First-principles data

Crystal, Case, Functional, Remark, Result
CH₃CCH₂ surface species on NiSi(010) with Ni and Si in the outermost layer (axis lengths b < a < c), -, rev-vdW-DF2, this method missed its lab check, "E_f (vs. CH₄(g), H₂(g)) 1.88 eV"
CHCHCCHCCH* on Rh(100), -, optB88-vdW//rev-vdW-DF2, the same calculation in rev-vdW-DF2 missed its lab check, "E_f (vs. CH₄(g), H₂(g)) 5.18 eV"
interstitial O atom near the interface of Al₂O₃ with GaN(0001), "2.9 Å into the amorphous Al2O3 from interface 2, the N face, (000-1), of GaN against Al2O3, bonded to 2 Al + 1 O at charge 0, bonded to 4 Al at charge -2, Fermi level at the VBM of GaN, against O2 molecules", HISS, one site in one model; its depth differs with its charge; not checked against measurements, formation energy for a defect charge of -1 2.54 eV; formation energy for a defect charge of -2 3.64 eV
zinc substituting for hafnium near the interface of amorphous HfO₂ on amorphous InGaZn₄O₇, "1.1 Å into amorphous HfO₂ from interface 2, site bonded to 6 O, E_F at the VBM of amorphous InGaZn₄O₇, vs hcp Zn and hcp Hf", HISS, one site in one model; a hybrid's energy for a metal is a doubtful reference; not checked against measurements, formation energy for a defect charge of 0 9.23 eV; formation energy for a defect charge of -1 11.18 eV
SiH₃SiH₂ adsorbed on Si-precovered Ru(101̄5) with 5.9 Si atoms per nm², slab cell with a surface area of 1.35 nm², rev-vdW-DF2, this method missed its lab check on clean surfaces; an adsorbate has partly split, "E_f (vs. SiH₄(g), H₂(g)) -3.71 eV"
near-interface Si vacancy in SiO₂/Si(111), "in Si, 1.9 Å from interface 1, site coordinated by 4 Si, E_F at the Si VBM, chemical potential referenced to Si", HISS, one site in one model; the carrier is trapped on other atoms nearby; not checked against measurements, formation energy for a defect charge of -2 6.44 eV
CH₃CH(CH₃)O* on Pt(111), -, optB88-vdW//rev-vdW-DF2, the same calculation in rev-vdW-DF2 missed its lab check, "E_form (ref. CH₄(g), H₂O(g), H₂(g)) 2.15 eV"
interstitial-type O defect near the boundary of non-crystalline HfO₂ on non-crystalline InGa₃Zn₂O₈, "on the amorphous HfO₂ side of interface 2 at 3.4 Å, 2 Hf + 1 O neighbours in the +2 state and 3 Hf in the -2 state, Fermi level at the valence-band maximum of amorphous InGa₃Zn₂O₈, isolated O₂ molecules as reservoir", HISS, one site in one model; not converged with the cell's size; not checked against measurements, formation energy for a defect charge of +2 -2.41 eV
C₂H₅ on Mo(110) with 4.5 preadsorbed N(CH₃)₂ per nm², slab cell with a surface area of 1.12 nm², RPBE//rev-vdW-DF2, "the same calculation in rev-vdW-DF2 missed its lab check on clean surfaces; the layer rearranges into a higher form than its reference, and a lower one may exist", "E_f (vs. CH₄(g), H₂(g)) 2.52 eV; change in adsorbate binding energy from the clean surface (positive = weakened, negative = strengthened) 1.20 eV"
interstitial-type O defect near the boundary of non-crystalline HfO₂ on non-crystalline In₂O₃, "2.4 Å into the amorphous HfO2 from interface 1, bonded to 1 Hf + 2 O at charge +2, bonded to 2 Hf + 2 In at charge -2, Fermi level at the VBM of amorphous In2O3, against O2 molecules", HISS, one site in one model; the defect moves or rebonds away from this site; not checked against measurements, formation energy for a defect charge of +1 -0.82 eV; formation energy for a defect charge of 0 0.27 eV; formation energy for a defect charge of -1 2.91 eV; formation energy for a defect charge of -2 4.25 eV
V_Al near the SiO₂/Al₀.₂₅Ga₀.₇₅N interface on the polar faces of Al₀.₂₅Ga₀.₇₅N, "3.9 Å into the Al0.25Ga0.75N from interface 2, the N face, (000-1), of Al0.25Ga0.75N against SiO2, at a site bonded to 4 N, Fermi level at the VBM of Al0.25Ga0.75N, against fcc Al", r²SCAN, one site in one model; not checked against measurements, formation energy for a defect charge of 0 9.25 eV; formation energy for a defect charge of -1 10.51 eV
Sn in place of Ga near the interface of amorphous SiO₂ atop amorphous InGaZnO₄ in model 2, "4.8 Å into the amorphous InGaZnO4 from interface 1, at a site bonded to 5 O, Fermi level at the VBM of amorphous InGaZnO4, against grey Sn and α-Ga", HSE, one site in one model; a hybrid's energy for a metal is a doubtful reference; not checked against measurements, formation energy for a defect charge of +1 -1.24 eV
Al(CH3)2Cl2 adsorbed on Al/Cu-terminated θ-CuAl2(101), -, rev-vdW-DF2, this method missed its lab check, "formation energy referenced to solid Al and gas-phase CH₄, HCl and H₂ -2.29 eV"
S_O near the a-Al₂O₃/monolayer MoS₂ interface, "1.4 Å into the amorphous Al2O3 from interface 1, at a site bonded to 3 Al, Fermi level at the VBM of monolayer MoS2, against orthorhombic S8 and O2 molecules", r2SCAN+rVV10, one site in one model; not converged with the cell's size; not checked against measurements, formation energy for a defect charge of 0 3.45 eV
"Al(CH₃)₂ on the Al-precovered (14.3 atoms nm⁻²), Al/Co-terminated CoAl(110) surface", slab cell with a surface area of 0.91 nm², rev-vdW-DF2, this method missed its lab check on clean surfaces; an adsorbed state may be short-lived, "formation energy w.r.t. Al(s) + CH₄(g) + H₂(g) 0.63 eV; change in adsorbate binding energy from the clean surface (positive = weakened, negative = strengthened) 0.70 eV"
COOH on Al/Cu-terminated η2-CuAl(001) (axis setting b < c < a), -, rev-vdW-DF2, this method missed its lab check, "E_form (ref. H₂O(g), CH₄(g), H₂(g)) 0.74 eV"